Calculated properties

At the GW (G₀W₀@r²SCAN) level, C6H4BrNO (P21) shows a calculated band gap E_g of 2.20 eV.
According to r2SCAN meta-GGA, Zn6S3SeTe2 (Cm) (remark: doubtful: it includes the strain energy of another functional's geometry) has a formation enthalpy of -0.75 eV/atom.
At the r²SCAN-L level, Nb2Mn3Al (P4/mmm) shows a net magnetic moment μ of 0.71 μB per atom.
According to SCAN, Nb2PtPd3 (Pmm2) has an electronic density of states near the Fermi level (within about 0.2 eV) of 0.601 states/eV per atom.
According to HSE06 hybrid DFT, Li2RaGeSe4 (I-42m) (uniaxially strained by -0.8% along [100]) has a cell volume per atom of 26.7 A^3/atom.
At the OFR2 level, Mo3PtB4 (Pmmm) shows an electronic density of states near the Fermi level (within about 0.2 eV) of 0.480 states/eV per atom.
According to RPA@r²SCAN, HfLi4Zn (F-43m) (remark: doubtful: it includes the strain energy of another functional's geometry) has a formation enthalpy of 0.25 eV/atom.
At the HISS level, TaPt2Al5 (I4/mmm) shows a calculated band gap E_g of 0.00 eV.
According to rSCAN, kesterite Cu2ZnGeTe4 (remark: doubtful: it includes the strain energy of another functional's geometry) has a formation enthalpy of -0.23 eV/atom.
At the PBEsol+DMFT level, TaNiCu2 (Pmmn) shows a largest screened d-shell local moment in the paramagnetic phase of 0.027 Bohr magnetons, a largest instantaneous d-shell magnetic moment of 1.036 Bohr magnetons and an effective mass enhancement of 1.068.
According to DFT (PBEsol), Pt6AgAu (P4/mmm) (-3% (001) biaxial strain) has a calculated band gap E_g of 0.00 eV.
At the HSE06 hybrid DFT level, IrNi3Cu2 (P-3m1) shows a calculated band gap E_g of 0.00 eV.